PBEsol run on GaB2P3 (space group Imm2) finished: ΔE_f = -0.29 eV/atom
WC run on Ta2Ru5Co (space group P4/mmm) (remark: doubtful: it includes the strain energy of another functional's geometry) finished: ΔE_f = -0.18 eV/atom
PET-OMat-S (machine-learned potential) run on MnFe8 (space group I4/mmm) finished: ΔE_f = 0.02 eV/atom
HSE06 run on Al2B4SbAs5 (space group Cm) (remark: doubtful: it includes the strain energy of another functional's geometry) finished: ΔE_f = 0.02 eV/atom
PBEsol run on IrRh4 (space group I4/m) finished: ΔE_f = -0.01 eV/atom
LDA run on Au4In5Sn3 (space group I-42m) (remark: doubtful: it includes the strain energy of another functional's geometry) finished: ΔE_f = -0.24 eV/atom
HSE06 run on ordered Ba2Zn0.25Hg0.75O3 (space group P1) finished: ΔE_f = -1.97 eV/atom
PET-MAD-S 1.6 (machine-learned potential) run on HfPt8 (space group I4/mmm) finished: ΔE_f = -0.55 eV/atom
SCAN+rVV10 run on SiTe (space group Cmc21), sheet, 1 layer finished: ΔE_f = 0.08 eV/atom
PET-MAD-S 1.6+D3(BJ) (machine-learned potential) run on La2H4BrCl (space group P2/m) finished: ΔE_f = -1.41 eV/atom
PBEsol run on BaHfAs2O8 (space group C2/m) finished: ΔE_f = -2.29 eV/atom
N12 run on ordered Hf0.25Zr0.25Ti1.5Pd2InSb (space group C2) (remark: doubtful: it includes the strain energy of another functional's geometry) finished: ΔE_f = -0.49 eV/atom
LDA run on SrNi2P2 (space group I4/mmm) (remark: doubtful: it includes the strain energy of another functional's geometry) finished: ΔE_f = -0.88 eV/atom
TPSS run on GeSe (space group R-3m), sheet, 1 layer (remark: doubtful: it includes the strain energy of another functional's geometry) finished: ΔE_f = -0.22 eV/atom
PBEsol+D3 run on ordered In0.6Al0.4As0.8Sb0.2 (space group Imm2) (remark: doubtful: it includes the strain energy of another functional's geometry) finished: ΔE_f = -0.24 eV/atom
PBEsol run on ordered Hf0.8Zr0.2C (space group I4/m) finished: ΔE_f = -0.99 eV/atom